(010)-oriented yttrium(III) telluride surface (space group No. 70), 12.1 Å film by r2SCAN → surface energy 0.39 J/m²
(100)-oriented SrPdCuAsSb surface (space group No. 129), 9.0 Å film by vdW-DF3-opt1 (remark: doubtful: it includes the strain energy of another functional's geometry) → surface energy 0.84 J/m²
TiPd2In (space group P63/mmc), (10-10) surface, 3.8 Å film by LDA (remark: doubtful: it includes the strain energy of another functional's geometry) → surface energy 2.16 J/m²
PdNi2Al3 (space group P4/mmm), (110) surface, 6.2 Å film by PBEsol → surface energy 1.66 J/m²
(110)-oriented IrNiSi surface (space group No. 216), 3.8 Å film by BLYP (remark: doubtful: it includes the strain energy of another functional's geometry) → surface energy 1.47 J/m²
(001)-oriented YAgSe₂ surface (space group No. 19), 13.6 Å film by optB88-vdW (remark: doubtful: it includes the strain energy of another functional's geometry) → surface energy 0.64 J/m²
ScTiIrNi (space group F-43m), (110) surface, 8.8 Å film by HISS+SOC (remark: doubtful: it includes the strain energy of another functional's geometry) → surface energy 1.60 J/m²
marrite (AgPbAsS₃), (001) surface plane, 7.3 Å film by WC (remark: doubtful: it includes the strain energy of another functional's geometry) → surface energy 0.30 J/m²
(100)-oriented MgLaCu₂Al surface (space group No. 119), 4.1 Å film by LDA (remark: doubtful: it includes the strain energy of another functional's geometry) → surface energy 1.18 J/m²
(100)-oriented Sc₂ZnAl₂ surface (space group No. 127), 9.8 Å film by PET-OMat-S (machine-learned potential) → surface energy 1.36 J/m²
(100)-oriented D022 WNi₃ surface, 5.3 Å film by MEAM (force field) → surface energy 2.11 J/m²
(110)-oriented MoMnIrSi surface (space group No. 216), 6.3 Å film by PBEsol (remark: doubtful) → surface energy 2.58 J/m²